{"compound": "gallium(III) arsenide (GaAs)", "system": "B substituting for Ga paired with Te substituting for As, charge +1", "method": "r²SCAN", "As Bader charge (mean of 3 atoms, 2.7 Å from defect centre) [e]": -0.52, "Ga Bader charge (mean of 3 atoms, 3.4 Å from defect centre) [e]": 0.64, "Ga Bader charge (mean of 6 atoms, 4.1 Å from defect centre) [e]": 0.67, "Ga Bader charge (mean of 3 atoms, 4.8 Å from defect centre) [e]": 0.66}